Q: What does DFT-HSE06 give for α-FeSi2?
A: The electronic DOS in a window of about ±0.4 eV centered on the Fermi energy is 0.261 states/eV per atom.

Task: estimate the HSE03 result for a neutral Ir antisite on the Ga site (IrGa) (site 1 of 2) in Ir4Ga3Al (P4/mmm) (32-atom host supercell).
Answer: electronic DOS in a window of about ±0.4 eV centered on the Fermi energy 0.239 states/eV per atom

Task: estimate the DFT-HSE06 result for Zr on the Ta site (ZrTa) (next to 4 Ta and 4 W) in Ta4W3 (R-3m) (sublattice concentration 1/16).
Answer: electronic DOS in a window of about ±0.4 eV centered on the Fermi energy 0.715 states/eV per atom

Task: estimate the DFT-r2SCAN result for Ga substituting for Al in Zr5Al3N (P63/mcm) (1 in 12).
Answer: electronic DOS in a window of about ±0.4 eV centered on the Fermi energy 0.646 states/eV per atom